At the r2SCAN+U level, vanadium(III) oxyfluoride (Pnma) shows a mean atomic volume of 12.0 Å^3/atom.
According to r2SCAN+rVV10, BaCeAs2 (R-3m) has a net spin moment of 0.00 μB/atom.
According to rev-vdW-DF2, Sb1 Te1 (P-3m1) has a mean atomic volume of 32.5 Å^3/atom.
According to DFT (r2SCAN), BaMgSn2O6 (C2/m) has a modulus of rigidity (G) of 44 GPa and a Young modulus of 112 GPa.